Calculated properties

Compound & Symmetry & Case & Theory & Remark & Result \\
\hline
the gas-phase dissociation CF4 → CF3 + F & - & - & CCSD(T)//ωB97X-D3(BJ) & not checked against measurements & bond dissociation energy at 0 K 5.56 eV \\
α-cristobalite SiO₂(101) slab with 4.9 Si-H terminations per nm² of surface & - & reaction Si-H* + SiMe3(NMe2) → Si-NMe2* + SiHMe3 (SiMe3(NMe2) = (dimethylamino)trimethylsilane), 1.63 nm² periodic slab model & r2SCAN+rVV10 & not checked against measurements & reaction energy (from the separated reactants to the adsorbed products) -0.62 eV; reaction energy (from the separated reactants to the separated products) -0.30 eV; desorption energy of the gaseous product 0.32 eV \\
coherent epitaxial Hf layer on a one-monolayer-thick WSe₂ sheet & - & overlayer coverage Θ = 1 monolayer & r2SCAN+rVV10 & - & work function 4.25 eV; shortest distance from the first layer to substrate Se 2.64 Å; Bader charge per atom of the first layer 0.68 e; magnitude of the top layer's Hirshfeld spin moment per atom 0.64 μB; top layer's d-band centre relative to the Fermi level 1.32 eV \\
the reaction RhCp(CO)2* + O* → Rh(cyclo[CCHCHCHCH])(CO)2* + OH* on Rh(111) precovered with 10.2 O per nm² & - & 1.57 nm² cell & rev-vdW-DF2 & this method missed its lab check on clean surfaces' barriers; the clean surface's cell may differ in width; it binds differently on the clean surface & energy of the transition state less that on the clean surface, both relative to the gas 2.66 eV \\
gaseous SiH3(NSi2H6) & - & name: trisilylamine (TSA) & ωB97M-V//ωB97X-D3(BJ) & - & change in the cation's energy on relaxing from the neutral's geometry -0.53 eV \\
bare monoclinic-phase ZrO₂ (-111) substrate & - & F atom (bonded to Zr of the surface; one of 2 alike) of reacted NF3 (split into NO (with O from the slab, with no bond to the surface) and 3 × F (on Zr)), 0.75 nm⁻² coverage & r2SCAN on r2SCAN+rVV10 geometries & other products may be lower & Bader charge of F (ground state) -0.69 e; Bader charge of F (with the core hole, counting its charge) -0.01 e; adsorbate's gain of Bader electrons with the core hole (which overstates the charge transfer) 0.31; range of the initial-state F 1s shifts over the like atoms (highest less lowest) 0.16 eV \\
InGaZnO₄ (amorphous, low density, 5.53 g/cm³) & - & O atom (bonded to 3 In and 1 Zn; 3.91 Å from the defect) at an O vacancy (charge +2; the missing O was bonded to 2 In and 1 Ga; nearest metals In at 2.1 Å, In at 2.5 Å, Ga at 2.6 Å, Ga at 3.2 Å and Zn at 3.6 Å) & DFT (r2SCAN) & such values missed their lab check; a learned potential made the glass; includes a lasting rearrangement of the glass & quadrupole coupling C_Q of ¹⁷O 2.24 MHz; field-gradient asymmetry η 0.50 \\
amorphous In-Ga mixed oxide with a molar In-to-Ga ratio of 3:1 & - & O atom (bonded to 2 In and 1 Ga; 3.98 Å from the defect) at an O vacancy (charge 0; the missing O was bonded to 1 In and 2 Ga; nearest metals Ga at 2.0 Å, In at 2.0 Å, Ga at 2.7 Å, Ga at 3.2 Å and In at 3.5 Å) & DFT (r2SCAN) & not checked against measurements; a learned potential made the glass; with the core hole its sign may differ & initial-state O 1s binding-energy shift (relative to its element's mean in the defect-free film) -0.38 eV; initial-state O 1s binding-energy shift (relative to the same atom without the defect) -0.07 eV \\
amorphous Ga₂O₃ (a-Ga₂O₃) & - & Ga atom (neighbours O at 1.85, 1.87 and 1.89 Å; nearest metal Ga at 2.86 Å; 1.81 Å from the defect) with the most spin in its sphere at an O vacancy holding one H (charge 0; as H on metal; the missing O was bonded to 3 Ga; nearest metals Ga at 1.7 Å, Ga at 1.8 Å, Ga at 2.1 Å, Ga at 3.4 Å and Ga at 3.4 Å) & DFT (r2SCAN) & a learned potential made the glass; this form is never the stable one in HSE06 & net s spin on the atom (in its PAW sphere) 0.128 electrons; net p spin on the atom (in its PAW sphere) 0.115 electrons; net d spin on the atom (in its PAW sphere) 0.003 electrons \\
amorphous In-Zn mixed oxide with a molar In-to-Zn ratio of 5:1 & - & In atom (bonded to 6 O at 2.06 to 2.35 Å), defect-free quenched configuration #1 & r2SCAN with semicore states & such values missed their lab check, which had only other elements; a learned potential made the glass & quadrupole coupling C_Q of ¹¹⁵In 167 MHz \\
rutile TiO2 with 1 Ba for Ti and 2 Ta for Ti in 8 formula units & - & lowest arrangement found, stress-free, space group Cm & DD-PBE0 on r2SCAN+rVV10 geometries & not checked against measurements; the rutile cell is probably only metastable; the rutile cell is partly reconstructed & theoretical band gap 4.7 eV \\
interstitial Al in a-SiOₓ with stoichiometry parameter x = 1.75 & - & charge state +1, averaged over cells & HSE06 on r2SCAN geometries & not checked against measurements; the glass is a bond-switching model & barrier to migrate 10 Å from its lowest site 2.13 eV \\
clean (0001) surface of ruthenium & - & reaction [C6H5N]H* + Ta(NMe2)5 → [C6H5N]Ta(NMe2)4* + HNMe2 (Ta(NMe2)5 = pentakis(dimethylamido)tantalum) at a full inhibitor layer of aniline (bound by aniline → C6H6N* + ½ H2; 1.9 per nm²), 1.57 nm² periodic slab model & r2SCAN+rVV10 & - & reacting H-N distance at the transition state (shorter of two) 1.26 Å; reacting H-N distance at the transition state (longer of two) 1.33 Å; reacting Ta-N distance at the transition state (shorter of two) 2.20 Å; reacting Ta-N distance at the transition state (longer of two) 2.33 Å \\
an O vacancy near the interface of SiO2 on Si(001) (model 2) & - & 1.4 Å into the amorphous SiO2 from interface 1, total charge 0, reaction: Si-Si + H2O → Si-OH + H-Si & DFT (r2SCAN) & one path at one site in one model; not checked against measurements & energy of the transition state relative to the neutral site alone and H2O in the gas 1.18 eV; energy of the final state relative to the neutral site alone and H2O in the gas -1.11 eV \\
Ag-containing symmetric tilt CSL boundary Σ13 (510)[001] in fcc-Cu & - & solute in place of Cu, solute density per area 3.07 nm⁻² & r2SCAN + Landauer transport & this method missed its lab check on pure metals' clean boundaries; may not be converged & specific resistance added to the clean boundary's 0.024 fΩ m²; specific resistance 0.136 fΩ m²; mean electron reflection probability 13.3 %; Landauer conductance per area 0.9787 ×10¹⁵ S/m² \\
breakdown of CH₃CH(CH₃)NCH already adsorbed on Al/Ni-terminated NiAl(110) into CH₃CH(CH₃)N* and CH* & - & - & optB88-vdW//rev-vdW-DF2 & the same calculation in rev-vdW-DF2 missed its lab check & activation barrier from the adsorbed reactant 1.02 eV \\
isolated neutral Se–Cd atom pair & - & head-on impact, CM-frame energies, lowest electronic state obtained & scalar-relativistic PBE0 & not checked against measurements & distance of closest approach (at 1000 eV) 0.653 Å; distance of closest approach (at 3000 eV) 0.4656 Å \\
NiSi₂ & Fm-3m & freestanding 1.24 nm (111) film, atomic layers: 12, termination: Si on Ni (both surfaces), as-cut outer layer spacing: 0.78 Å, adsorbate: F (ordered, top surface), coverage: 8 atoms/nm², temperature: 300 K, current direction: [10-1] & PBEsol on rescaled r2SCAN geometries & not checked against measurements & ballistic conductance per width 6.91 G₀/nm; ballistic conductance per cross-sectional area 0.430 ×10¹⁵ S/m²; ratio to the bulk's ballistic conductance per area 0.737; ratio to the bulk's conductivity (at the same constant relaxation time) 0.652; ratio to the clean film's ballistic conductance (along the same crystal direction) 0.825 \\
bare Mo(110) versus amorphous SiO2 with 4.1 OH per nm² & - & initial uptake of tricarbonyl(cycloheptatriene)molybdenum after the inhibitor ethanol (100 Pa; a full layer wherever it stays), precursor at 10 Pa & transition-state theory on rev-vdW-DF2//r2SCAN+rVV10 (no better than guessing on published processes) & this method missed its lab check on sticking probabilities; first steps on ideal surfaces, not a film's selectivity; one patch of a glass that a learned potential made; the limits are for a further step that takes 1 s or no time; the slab has a lower form; this approach missed its lab check on selectivity; uptake on Mo(110) is rough; uptake on SiO2 may be too low & lower limit of log10 of the uptake rate on Mo(110) over that on SiO2 (150 °C) -20.4; lower limit of log10 of the uptake rate on Mo(110) over that on SiO2 (250 °C) -17.0; lower limit of log10 of the uptake rate on Mo(110) over that on SiO2 (350 °C) -14.7; upper limit of log10 of the uptake rate on Mo(110) over that on SiO2 (150 °C) -18.7; upper limit of log10 of the uptake rate on Mo(110) over that on SiO2 (250 °C) -13.2; upper limit of log10 of the uptake rate on Mo(110) over that on SiO2 (350 °C) -9.4 \\
Sc3SnC & Pm-3m & r2SCAN structure & HSE06 + Boltzmann transport with a constant mean free path & not checked against measurements & transverse orbital magnetoresistance Δρ/ρ (averaged over three axes, with field times mean free path at 100 T nm) 0.20 %; transverse orbital magnetoresistance Δρ/ρ (averaged over three axes, with field times mean free path at 1000 T nm) 13 %; longitudinal orbital magnetoresistance Δρ/ρ (averaged over three axes, with field times mean free path at 100 T nm) 0.036 %; longitudinal orbital magnetoresistance Δρ/ρ (averaged over three axes, with field times mean free path at 1000 T nm) 1.4 % \\
Ta- and N-doped o-HfO₂ (Pca2₁), Ta on 12.5% of cation sites and N on 6.25% of anion sites & - & unstressed, disorder represented by a single Hf₂₈Ta₄O₆₀N₄ quasirandom cell & r2SCAN+rVV10 & - & mean Bader charge of Ta 2.93 e; mean Bader charge of Hf 2.72 e; mean Bader charge of O -1.36 e; mean Bader charge of N -1.64 e \\
[Si(C₆H₅O₂)(OH)₃] in aqueous solution & - & tetrahedral, singlet, ligand bound by 1 phenolic O, protonated at phenolic O; ligand, in any protonation state: catecholate & ωB97M-V/SMD//B3LYP-D4 with no outer waters & - & intrinsic atomic orbital charge on Si 1.95 e; intrinsic atomic orbital charge on the catecholate ligand -0.47 e; mean intrinsic atomic orbital charge per hydroxide ligand -0.49 e; intrinsic atomic orbital charge on the most positive H 0.430 e \\
Ir(111), with a quarter layer of O in fcc hollows (2×2) & - & Cl atom (in Cl4Ta; bonded to Ta, and to Ir of the surface; Cl-Ta 2.79 Å, Cl-surface Ir 2.37 Å) of reacted TaCl5 (split into Cl4Ta (on Ir and O) and Cl (on Ir)), coverage 0.98 per nm² & RPBE ΔSCF on r2SCAN+rVV10 geometries & not checked against measurements; other products may be lower & core-level Cl 2p3/2 binding-energy shift (relative to Cl bonded to Ta in gaseous TaCl5, the mean over its unlike such atoms, after adding the adsorbate-free surface's work function) -2.72 eV \\
Cl adatom on a bare Ni(100) slab & - & adsorbate density 1.04 nm^-2 & vdW-DF2 & the same calculation in r2SCAN+rVV10 missed its lab check & adsorption energy (negative if bound) -3.28 eV; adsorption energy (against half a free Cl2 molecule) -2.14 eV \\
unsupported 6-cation-layer slab model of the brookite TiO₂ (001) surface & - & NH₃ adsorbed on both surfaces at 1 per 50 Å² each, indexed to lattice parameters 9.2, 5.4 and 5.1 Å & r2SCAN+rVV10 & not checked against measurements; sensitive to the arrangement of H; the k-mesh can miss a band edge & electron affinity (from the bulk band edge, mean of both faces) 3.67 eV \\
a 2-atom Mo cluster on bare Si0.5Ge0.5(100), with buckled dimers (p(2×2)) & - & lowest form found, unreacted with the surface & HSE06+D3(BJ)//r2SCAN+rVV10 & the same calculation in r2SCAN+rVV10 missed its lab check; an atom lies within the surface; rests on an intact structure that is metastable against reacting with the surface; the program warned about an electronic state & binding energy per atom against free atoms (positive if bound) 4.21 eV \\
Br in place of one Si atom in the top plane of the Si-terminated hexagonal MoSi2(10-11) surface & - & Br moves off-site on relaxation & rev-vdW-DF2 & this method missed its lab check on pure metals & substitution energy (Br taken from gaseous HBr minus ½ H2, Si returned to solid Si) -0.50 eV; segregation energy (from the like site 4.5 Å deep, negative if this site is favored) -4.55 eV \\
N on O's site in amorphous Ga-Zn oxide (Ga:Zn = 5:1) & - & at an O site originally bonded to Ga at 1.83 Å, Ga at 1.86 Å, Ga at 1.93 Å & DFT (r2SCAN) & a learned potential made the glass; not checked against measurements, and a related check on crystals missed; one site in one model; includes a lasting rearrangement of the glass & reaction energy of filling the O vacancy (negative if favourable) (from ½N2, charge 0 when empty and -1 when filled, Fermi level at the conduction band minimum) -0.94 eV; reaction energy of filling the O vacancy (negative if favourable) (from ½N2, charge +2 when empty and -1 when filled, Fermi level at the conduction band minimum) -2.67 eV \\
Al(CH₃)ClI/Al₃Ta(110) (Al-terminated) & - & - & optB88-vdW//rev-vdW-DF2 & the same calculation in rev-vdW-DF2 missed its lab check & adsorption energy (negative if bound) -2.09 eV; formation energy (against Al(s), CH4(g), HCl(g), HI(g) and H2(g)) -3.73 eV \\
clean (100)-oriented TiN surface & - & tetrakis(dimethylamido)zirconium adsorbed on a full inhibitor layer of aniline (bound by aniline → C6H6N* + ½ H2; 4.5 per nm²), at a gas pressure of 10 Pa, in a 1.78 nm² simulation cell & transition-state theory on r2SCAN+rVV10 & not checked against measurements; its electronic state is in doubt; with estimated vibrations & log10 of the equilibrium fractional coverage by the intact molecule, ignoring reactions (250 °C) -9.3 \\
HfO₂ in space group Pca2₁ (No. 29) & - & biaxially strained (0%) (001) film, monodomain state, direction 1 the long axis and direction 3 the polar axis, with P measured from fluorite & r2SCAN+rVV10 & not checked against measurements & piezoelectric constant d33,f of a clamped film (along its normal) -3.42 pm/V \\
otherwise hydrogen-covered silicon (110) surface & - & reaction Ge2H5* → GeH* + GeH4(g) (elimination from an adsorbed fragment; the group's GeH3 leaves with one of its own H atoms) at two bonded surface atoms (Si-Ge2H5 and Si-H), 1.25 nm² simulation cell & HSE06-D3(BJ)//r2SCAN+rVV10 & not checked against measurements & activation barrier 1.60 eV; reverse barrier (from the adsorbed products) 0.27 eV; overall barrier (largest rise from any state to a later one, desorption included) 1.74 eV \\